Calculated properties

Formula; Space group; Theory; Directional harmonic mean hole mass ⟨1/m_h*⟩⁻¹ [m0]
monoclinic Sn₂Si₃Ge₃; Pm, No. 6; LAK; 0.147